DFT results

Task: estimate the r²SCAN result for AsMnNi5 in P4/mmm (remark: metallic, and in good metals electrons carry most of the heat).
Answer: B/G 2.31, speed of longitudinal sound waves 5.70 km/s, sound velocity vT (shear mode) 2.98 km/s, average acoustic velocity 3.34 km/s, ΘD 434 K and theoretical minimum κL 1.2 W m⁻¹ K⁻¹

Task: estimate the r²SCAN result for AlBa2GaZn6 in C2/m.
Answer: imaginary part of the dielectric constant due to interband transitions at 0.5 eV 83, imaginary part of the dielectric constant due to interband transitions at 0.75 eV 58, imaginary part of the dielectric constant due to interband transitions at 1 eV 45, imaginary part of the dielectric constant due to interband transitions at 1.25 eV 32, imaginary part of the dielectric constant due to interband transitions at 1.5 eV 24 and imaginary part of the dielectric constant due to interband transitions at 2 eV 20